AuCu2NiSn2 [C2/m], (100) surface, 13.0 Å slab
functional: DFT (PBEsol)
average DOS within approximately ±0.2 eV of the Fermi level: 0.413 states/eV per atom

VRuCoGa [F-43m]
functional: WC
average DOS within approximately ±0.2 eV of the Fermi level: 0.886 states/eV per atom
average band velocity magnitude at EF: 1.791 10⁵ m/s
electron spin polarization in an energy window around EF: 84.59 %
largest atomic spin magnetic moment: 0.678 μB

LaIrIn2 [Cmcm], (001) surface, 16.3 Å slab
functional: rev-vdW-DF2
average DOS within approximately ±0.2 eV of the Fermi level: 0.587 states/eV per atom

BaMg2AgSi [I4mm], (100) surface, 6.8 Å slab
functional: vdW-DF2
average DOS within approximately ±0.2 eV of the Fermi level: 0.650 states/eV per atom

BaAg2Ge2 [I4/mmm]
functional: r2SCAN+SOC
average DOS within approximately ±0.2 eV of the Fermi level: 0.353 states/eV per atom

IrCoNiAl3 [Amm2]
functional: DFT (PBEsol)
average DOS within approximately ±0.2 eV of the Fermi level: 0.524 states/eV per atom
electron spin polarization in an energy window around EF: -4.80 %
largest atomic spin magnetic moment: 0.259 μB

ScAg4 [I4/m], (110) surface, 13.8 Å film
functional: DFT (PBEsol)
average DOS within approximately ±0.2 eV of the Fermi level: 0.559 states/eV per atom

Al2Cu, film with its surfaces parallel to the (010) planes, ~8 Å thick ({110} of the parent cubic lattice)
functional: MS-B86bl
remark: doubtful
average DOS within approximately ±0.2 eV of the Fermi level: 0.283 states/eV per atom

Cs2AgF4 [I4/mmm]
functional: r2SCAN+SOC
average DOS within approximately ±0.2 eV of the Fermi level: 0.449 states/eV per atom

TiPd2In [P63/mmc], (10-10) surface, 7.6 Å slab
functional: r2SCAN+SOC
average DOS within approximately ±0.2 eV of the Fermi level: 0.608 states/eV per atom

TiV5 [C2/m], (110) surface, 10.9 Å slab
functional: r2SCAN+rVV10
average DOS within approximately ±0.2 eV of the Fermi level: 1.336 states/eV per atom

VWGe4 [C2/m]
functional: r2SCAN meta-GGA
average DOS within approximately ±0.2 eV of the Fermi level: 0.360 states/eV per atom

TaCrGe [P-62m], (10-10) surface, 17.4 Å slab
functional: r2SCAN meta-GGA
average DOS within approximately ±0.2 eV of the Fermi level: 0.603 states/eV per atom
electron spin polarization in an energy window around EF: 24.06 %
largest atomic spin magnetic moment: 3.235 μB

MnAl4, (110) film, about 9 Å thick ({210} on the underlying cubic axes), with In for the outermost Al
functional: optPBE-vdW
average DOS within approximately ±0.2 eV of the Fermi level: 0.567 states/eV per atom
electron spin polarization in an energy window around EF: -1.68 %
largest atomic spin magnetic moment: 1.557 μB

CaAg2Zn2 [I4/mmm], (100) surface, 6.3 Å slab
functional: DFT-LDA
average DOS within approximately ±0.2 eV of the Fermi level: 0.391 states/eV per atom

YMn2PN [Cmcm], (100) surface, 3.6 Å slab
functional: PBEsol+SOC
remark: doubtful
average DOS within approximately ±0.2 eV of the Fermi level: 0.876 states/eV per atom

Ti2WRh [P4/mmm], (110) surface, 8.7 Å slab
functional: r2SCAN+rVV10
average DOS within approximately ±0.2 eV of the Fermi level: 1.014 states/eV per atom

Ag3In [P63/mmc], (10-10) surface, 10.2 Å film
functional: HSE06 hybrid DFT
remark: doubtful
average DOS within approximately ±0.2 eV of the Fermi level: 0.260 states/eV per atom

Ta2NbW5 [I4/mmm], (100) surface, 6.8 Å slab
functional: r2SCAN meta-GGA
average DOS within approximately ±0.2 eV of the Fermi level: 0.865 states/eV per atom

Ga8Al3 [C2/m], (100) surface, 12.8 Å slab
functional: DFT (PBEsol)
remark: doubtful
average DOS within approximately ±0.2 eV of the Fermi level: 0.362 states/eV per atom

HfZr2Rh3 [Immm]
functional: HSE06 hybrid DFT
average DOS within approximately ±0.2 eV of the Fermi level: 0.341 states/eV per atom

Mg5La6Ag [Cmmm], (100) surface, 8.2 Å slab
functional: BEEF-vdW
average DOS within approximately ±0.2 eV of the Fermi level: 1.242 states/eV per atom

La2AsTe [P4/mmm], (110) surface, 12.5 Å slab
functional: AM05
remark: doubtful
average DOS within approximately ±0.2 eV of the Fermi level: 0.377 states/eV per atom

Nb2V2CN3 [P3m1]
functional: DFT (PBEsol)
average DOS within approximately ±0.2 eV of the Fermi level: 0.420 states/eV per atom
isotropic shear modulus μ (Hill approximation): 184.8 GPa
Young's modulus (Voigt–Reuss–Hill average): 467.0 GPa
elastic tensor component C11: 590.7 GPa
elastic tensor component C12: 202.8 GPa
elastic tensor component C13: 175.5 GPa

LaPtGe3 [I4mm]
functional: TM
average DOS within approximately ±0.2 eV of the Fermi level: 0.263 states/eV per atom

RuPt2Ni2Al5 [P4mm], (110) surface, 8.5 Å slab
functional: r2SCAN+rVV10
average DOS within approximately ±0.2 eV of the Fermi level: 0.429 states/eV per atom

AgAuCuSn, film with its surfaces parallel to the (010) planes, ≈9-Å-thick layer with the outermost Ag substituted by Pd, indices in the ordered crystal's lattice basis
functional: r2SCAN meta-GGA
remark: doubtful
average DOS within approximately ±0.2 eV of the Fermi level: 0.348 states/eV per atom

MgPd2 [Pnma], (001) surface, 4.1 Å slab
functional: r2SCAN+SOC
remark: doubtful
average DOS within approximately ±0.2 eV of the Fermi level: 0.558 states/eV per atom

TaNi7As2 [I4/mmm]
functional: HSE06 hybrid DFT
average DOS within approximately ±0.2 eV of the Fermi level: 0.525 states/eV per atom

Sc3RuPt2 [P-3m1], (10-10) surface, 15.8 Å slab
functional: r2SCAN meta-GGA
average DOS within approximately ±0.2 eV of the Fermi level: 0.501 states/eV per atom

MgLaZnIn2 [I-4m2], (100) surface, 9.0 Å slab
functional: HISS
average DOS within approximately ±0.2 eV of the Fermi level: 0.520 states/eV per atom

LaTaGe, film with its surfaces parallel to the (100) planes, ≈8-Å-thick layer with the outermost La substituted by Ce, indices in the ordered crystal's lattice basis
functional: DFT (PBEsol)
remark: doubtful
average DOS within approximately ±0.2 eV of the Fermi level: 1.984 states/eV per atom